{"formula": "gas-phase dissociation Hf(NMe2)2(OMe)⁻ → Hf(NMe2)(OMe)⁻ + NMe2", "xc": "ωB97M-V//ωB97X-D3(BJ)", "remark": "not checked against measurements", "ΔE_diss(0 K) [eV]": 3.80}
{"formula": "an isolated pair of neutral Fe and Te atoms", "case": "lowest electronic state found, head-on collision, by centre-of-mass energy", "xc": "scalar-relativistic Hartree-Fock", "remark": "not checked against measurements", "apsis of the collision at 1 eV [Å]": 2.068, "apsis of the collision at 3 eV [Å]": 1.921, "apsis of the collision at 10 eV [Å]": 1.678, "apsis of the collision at 30 eV [Å]": 1.423, "apsis of the collision at 100 eV [Å]": 1.127, "apsis of the collision at 300 eV [Å]": 0.870}
{"formula": "dissociation of adsorbed CH₂C(O)CHC(CH₂)O into adsorbed CH₂C(O)CHC(CH)O and H on O-precovered Rh(111) (6.0 O atoms per nm²)", "case": "simulation cell of 1.01 nm² in the surface plane", "xc": "harmonic transition-state theory on rev-vdW-DF2", "remark": "this method missed its lab check on clean surfaces' barriers", "log10 kf(200 °C) in s⁻¹": 1.2, "log10 kf(300 °C) in s⁻¹": 3.4, "log10 kf(400 °C) in s⁻¹": 5.0, "log10 of the reverse rate coefficient in s⁻¹ per surface site at 300 °C, for unit coverages of the reacting species": 10.4}
{"formula": "nitrogen-on-oxygen substitutional defect in amorphous indium-gallium-zinc oxide (In:Ga:Zn molar ratio of 3:1:1)", "case": "where the host O had bonds of 1.92 Å to Zn and 2.06 and 2.08 Å to In, Fermi level at the bottom of the conduction band, with respect to 1/2 N₂ and 1/2 O₂", "xc": "DD-PBE0", "remark": "a learned potential made the glass; not checked against measurements, and a related check on crystals missed; a single hole may be bound too weakly; one site in one model", "defect formation energy, q = 0 [eV]": 4.55}
{"formula": "Σ5 (210)[001] symmetric tilt grain boundary in bcc W", "xc": "LAK + Landauer transport", "remark": "the same calculation in r2SCAN missed its lab check", "resistance–area product (RA) [fΩ m²]": 1.59, "average reflection probability R [%]": 54.3, "ballistic Landauer conductance per unit area [×10¹⁵ S/m²]": 0.3411}
{"formula": "aqueous conversion of [Cu(OH)3(H2O)] (square planar, singlet) to [CuO(OH)(H2O)3] (square pyramidal, triplet)", "case": "balancing H2O in the liquid state", "xc": "ωB97M-V/SMD//B3LYP-D4 with no outer waters", "remark": "not checked against measurements", "Gibbs energy change under standard-state conditions at 25 °C [kJ/mol]": 24.8}
{"formula": "amorphous oxide with a metal composition of In:Ga:Zn = 1:2:1", "case": "O atom (neighbours Ga at 1.90 Å (which has 3 O), Ga at 1.91 Å (5 O), Zn at 2.09 Å (5 O), In at 2.28 Å (6 O); 2.95 Å from the defect) at an O vacancy (charge +1; the missing O was bonded to 2 Ga and 1 Zn; nearest metals Ga at 1.7 Å, Zn at 2.0 Å, Ga at 2.6 Å, Zn at 3.4 Å and Ga at 3.5 Å)", "xc": "LAK on r²SCAN geometries", "remark": "not checked against measurements; a learned potential made the glass; this form is never the stable one in HSE06", "¹⁷O isotropic hyperfine coupling constant [MHz]": -40.5, "smallest-magnitude principal component of the oxygen-17 hyperfine interaction [MHz]": -32.6, "¹⁷O hyperfine coupling Ayy (intermediate-magnitude principal value) [MHz]": -32.8, "principal ¹⁷O hyperfine coupling constant of largest magnitude [MHz]": -56.1}
{"formula": "(10-14)-oriented MgCl₂ surface", "case": "reaction Mg(PMe3)* + PMe3(g) → Mg(PMe3)2* at a top Mg atom (originally bonded to 5 Cl), lateral cell area of 1.56 nm²", "xc": "rev-vdW-DF2//r²SCAN+rVV10", "remark": "not checked against measurements; a state may be metastable", "reaction energy for uptake of the ligand [eV]": -0.20}